InGa5P3As3 (No. 25), neutral O at an interstitial site, 24-atom supercell, elemental reference states by PBEsol -> defect formation energy -1.41 eV
NiO2 (R-3m), sheet, 2 layers by HSE06+D3 -> mean nearest-neighbour (NN) spacing 1.846 Å, height difference Δz between the highest and lowest atoms 6.470 Å, average interlayer distance d 4.601 Å
AuInSb (No. 156) by r2SCAN+SOC -> density of states within about 0.4 eV of the Fermi energy 0.498 states/eV per atom
Mo2Ir3Co3 (No. 187), Ru replacing Co, 1 in every 9 substituted by r²SCAN -> a-axis lattice constant 5.378 Å, lattice parameter c 4.265 Å, ⟨d_NN⟩ (dopant site, 12-fold coordination) 2.677 Å, atomic volume change ΔΩ/Ω_0 0.788 %